With PBEsol, we obtain for germanium-site zinc (Zn(Ge)) in manganese platinum germanide (Mn2PtGe) in P4/mmm (1/8 substitution) a substitution energy of 0.40 eV.
With HSE06, we obtain for Ir substituting for S in InS in Pnnm (1 in 16) a substitution energy of 3.51 eV.
With SevenNet-0 (machine-learned potential), we obtain for silicon-site germanium (Ge(Si)) (4-fold site) in lanthanum platinum indium silicide (La2Pt4InSi3) in C222 (1/9 substitution) a substitution energy of 0.02 eV.
With r2SCAN, we obtain for tellurium-site germanium (Ge(Te)) in zinc-blende BeTe (1/27 substitution) (remark: doubtful) a substitution energy of 3.54 eV.
With MACE-MPA-0 (machine-learned potential), we obtain for Se substituting for Si (site 1 of 2) in B3Si in Imma (1 in 16) a substitution energy of -0.28 eV.
With optB88-vdW, we obtain for silicon-site bismuth (Bi(Si)) in tantalum silicide (Ta2Si) in I4/mcm (1/8 substitution) (remark: doubtful: it includes the strain energy of another functional's geometry) a substitution energy of 4.83 eV.
With r2SCAN, we obtain for Sn substituting for Bi (site 1 of 2) in Rb3KNa2Bi2 in P3m1 (1 in 8) a substitution energy of 1.59 eV.
Calculations on oxygen-site fluorine (F(O)) (site 6 of 8) in HfSnGe2O8 in Pm (1/32 substitution) with r2SCAN yield a substitution energy of 0.44 eV.
Calculations on Hf substituting for Zr in K2Li2ZrTe4 in C2 (1 in 4) with MACE-MPA-0 (machine-learned potential) yield a substitution energy of 0.07 eV.
Calculations on gallium-site indium (In(Ga)) in cesium gallium selenide (CsGaSe2) in C2/c (1/8 substitution) with HSE06 yield a substitution energy of 0.33 eV.
With LDA, we obtain for nitrogen-site oxygen (O(N)) (site 3 of 3) in scandium indium aluminum nitride (Sc3In2AlN6) in P-3m1 (1/18 substitution) (remark: doubtful: it includes the strain energy of another functional's geometry) a substitution energy of -1.83 eV.
Calculations on phosphorus-site selenium (Se(P)) (next to 4 In) in ordered In0.5Ga0.5P0.5As0.5 in P-4m2 (1/8 substitution) with HSE06 (remark: doubtful: it includes the strain energy of another functional's geometry) yield a substitution energy of 0.48 eV.
With HSE06, we obtain for arsenic-site germanium (Ge(As)) in Ti4N2AsSb in P-6m2 (1/4 substitution) (remark: doubtful: it includes the strain energy of another functional's geometry) a substitution energy of 0.92 eV.
With optPBE-vdW, we obtain for Re substituting for Ga in FeCo2Ga in Fm-3m (1 in 8) (remark: doubtful: it includes the strain energy of another functional's geometry) a substitution energy of 1.71 eV.
With PBEsol, we obtain for oxygen-site selenium (Se(O)) (site 1 of 4) in HfVSi2O7 in C2 (1/21 substitution) a substitution energy of 5.18 eV.
Calculations on Al substituting for Sn (5-fold site) in Ba2Ag4InSn3 in C222 (1 in 9) with HSE06 yield a substitution energy of 0.49 eV.
Calculations on oxygen-site arsenic (As(O)) (3-fold site) in hafnium niobium oxide (HfNb3O6) in R-3 (1/24 substitution) with HSE06 (remark: doubtful: two programs disagree under PBEsol) yield a substitution energy of 7.06 eV.
Calculations on molybdenum-site indium (In(Mo)) in MoO3-II (1/8 substitution) with HSE06 (remark: doubtful: it includes the strain energy of another functional's geometry) yield a substitution energy of 7.23 eV.
With PET-OMat-S (machine-learned potential), we obtain for manganese-site iron (Fe(Mn)) in strontium calcium manganese selenide (SrCaMnSe3) in Cmcm (1/6 substitution) (remark: not the ground state) a substitution energy of 0.91 eV.
With HSE06, we obtain for Cd substituting for In in Ta3In in Pm-3n (1 in 8) a substitution energy of 0.82 eV.
Calculations on Ti substituting for Ge in GeSe2 in I-42d (1 in 16) with PET-OMat-S (machine-learned potential) yield a substitution energy of -1.75 eV.
Calculations on oxygen-site nitrogen (N(O)) (site 3 of 3) in scandium oxide (Sc6O5) in C2/m (1/15 substitution) with r2SCAN yield a substitution energy of 1.54 eV.
Calculations on zinc-site mercury (Hg(Zn)) (site 2 of 5) in CaYZn10 intermetallic in Pmmm (1/20 substitution) with LDA (remark: doubtful: it includes the strain energy of another functional's geometry) yield a substitution energy of -0.03 eV.
Calculations on Fe substituting for Ni in MgNiSi3 in C2/m (1 in 10) with r2SCAN yield a substitution energy of 0.79 eV.
Calculations on Bi substituting for Sn (site 2 of 2) in MgSn3 in I4/mmm (1 in 24) with PBEsol yield a substitution energy of 0.17 eV.
With HSE06, we obtain for scandium-site yttrium (Y(Sc)) in scandium palladium telluride (Sc2Pd8Te) in P4/mmm (1/6 substitution) a substitution energy of 0.00 eV.
With MACE-MPA-0 (machine-learned potential), we obtain for platinum-site chromium (Cr(Pt)) in niobium tin platinum sulfide (NbSnPtS6) in P3m1 (1/4 substitution) (remark: doubtful: it includes the strain energy of another functional's geometry) a substitution energy of -0.02 eV.
Calculations on Br substituting for N in RuN2 in Pnnm (1 in 16) with PBEsol yield a substitution energy of 2.77 eV.
With PET-MAD-S 1.6 (machine-learned potential), we obtain for titanium-site zirconium (Zr(Ti)) in C11b Ti2Pd (1/18 substitution) a substitution energy of 0.18 eV.
Calculations on Pb substituting for Ag in Ag2CdSnS4 in Pmn21 (1 in 8) with PBEsol yield a substitution energy of 0.53 eV.
Calculations on rubidium-site barium (Ba(Rb)) (site 2 of 2) in Rb2Po3 in Cc (1/12 substitution) with HSE06 (remark: doubtful: it includes the strain energy of another functional's geometry) yield a substitution energy of -1.56 eV.
Calculations on silicon-site manganese (Mn(Si)) (site 3 of 3) in beta′-Mg9Si5 (1/10 substitution) with MACE-MPA-0 (machine-learned potential) yield a substitution energy of 1.38 eV.